Simulation summary

According to HSE, orthorhombic Pca2_1 ZrO2:Ce with Ce on 6.25% of cation sites and the dopants put into adjacent cation planes in turn, the planes normal to the polar phase's c axis (Zr30Ce2O64 cell at its equilibrium lattice parameters) (remark: not checked against measurements) has a theoretical band gap (counting any defect levels) of 4.11 eV.
According to DD-PBE0 on r2SCAN+rVV10 geometries, Ba-substituted perovskite SrTiO3 (4 Ba on Sr sites per 8 formula units) (one quasi-random cell, (111) film at +2% biaxial strain, space group Cc) (remark: not checked against measurements; for one orientation of the dopants) has a theoretical band gap of 3.84 eV.
According to HSE, charge-compensated Mn-doped tetragonal ZrO2 (P42/nmc) with Mn on 9.38% of cation sites and vacancies on 4.69% of O sites (0 GPa, Zr29Mn3O61 quasirandom supercell, single configuration) (remark: not checked against measurements; an electronic state is unsure) has a theoretical band gap (counting any defect levels) of 3.90 eV.
According to HSE06 on r2SCAN+rVV10 geometries, polar orthorhombic HfO2 (space group Pca2₁) ((111) film, biaxial strain ε = +2%, uniform switching, tetragonal pathway) (remark: the tetragonal structure is no minimum here, so the path may pass by others) has a theoretical band gap (at the transition state) of 6.38 eV.
According to GGA-PBEsol, V/N co-substituted polar orthorhombic HfO2, V at 6.25% of the cation sublattice and N at 3.12% of the anion sublattice (0 GPa, Hf30V2O62N2 quasirandom supercell, single configuration) (remark: not checked against measurements) has a theoretical band gap (counting any defect levels) of 1.98 eV.
According to HSE06 on r2SCAN+rVV10 geometries, tetragonal BaTiO3 with a 180° domain wall parallel to (110) (with a and b clamped to SrTiO3) (remark: not checked against measurements) has a theoretical band gap (of a single domain, on the supercell's k-mesh) of 3.42 eV, a theoretical band gap (with the walls, on the supercell's k-mesh) of 3.40 eV, a ΔE_VBM relative to a single domain of 0.00 eV and a CBM relative to the single-domain CBM of -0.01 eV.
According to GGA-PBEsol, non-polar orthorhombic (Pbcn) ZrO2 with Sc on 6.25% of the cation sites and F on 3.12% of the anion sites (stress-free, one quasi-random Zr30Sc2O62F2 cell) (remark: not checked against measurements) has a theoretical band gap (counting any defect levels) of 4.44 eV.
According to HSE06 on r2SCAN+rVV10 geometries, tin-doped ZrO2, monoclinic P21/c polymorph, 18.8% cation-site doping (0 GPa, Zr26Sn6O64 quasirandom supercell, single configuration) (remark: not checked against measurements) has a theoretical band gap (counting any defect levels) of 5.01 eV.